Simulation summary

| Compound | Space group | Case | Theory | Remark | Result |
|---|---|---|---|---|---|
| BaAg3In | - | (100) film, about 8 Å thick, with Zn for the outermost Ag | DFT (PBEsol) | - | density of states within about 0.2 eV of the Fermi level 0.742 states/eV per atom |
| lanthanum iron carbide La3FeC3 | Cmcm, No. 63 | (001) face, 13.6 Å thick film | HSE03 | - | density of states within about 0.2 eV of the Fermi level 0.327 states/eV per atom; spin polarisation near the Fermi level 9.40 %; largest spin moment on one atom 1.821 μB |
| EuCdSn | P63mc | (10-10) surface, 16.9 Å film | HISS | doubtful | density of states within about 0.2 eV of the Fermi level 0.235 states/eV per atom |
| CaGe2P2 | R-3m, No. 166 | two-dimensional (2D) nanosheet, 2 ML | r2SCAN meta-GGA | - | density of states within about 0.2 eV of the Fermi level 0.073 states/eV per atom |
| intermetallic ScTiCo2 | - | slab model of the (110) surface, thickness ~8 Å, Mg replacing the outermost Sc atoms | r2SCAN meta-GGA | - | density of states within about 0.2 eV of the Fermi level 0.836 states/eV per atom |
| intermetallic Y5ScCu4 | P4/mmm, No. 123 | (110) face, 7.3 Å thick film | HISS | - | density of states within about 0.2 eV of the Fermi level 0.865 states/eV per atom |
| intermetallic Mg3IrAu2 | P4/mmm, No. 123 | (101) face, 15.0 Å thick film | HSE06 hybrid DFT | - | density of states within about 0.2 eV of the Fermi level 0.298 states/eV per atom |
| titanium aluminum antimonide Ti4AlSb | C2/m, No. 12 | - | HSE06 hybrid DFT | - | density of states within about 0.2 eV of the Fermi level 0.659 states/eV per atom |
| intermetallic LaIn | - | slab model of the (110) surface, thickness ~14 Å, Ag replacing the outermost In atoms | AM05 | - | density of states within about 0.2 eV of the Fermi level 0.736 states/eV per atom |
| Mg2CuNiGe2 | - | (010) film, about 12 Å thick ({001} on the underlying tetragonal axes), with Zn for the outermost Mg | DFT (PBEsol) | - | density of states within about 0.2 eV of the Fermi level 0.473 states/eV per atom |
| YCo2In | Pmma | - | HISS | - | density of states within about 0.2 eV of the Fermi level 0.222 states/eV per atom; spin polarisation near the Fermi level 41.24 %; largest spin moment on one atom 2.131 μB |
| TaV5C6 | C2/m | (010) surface, 4.4 Å film | HSE06 hybrid DFT | - | density of states within about 0.2 eV of the Fermi level 0.434 states/eV per atom |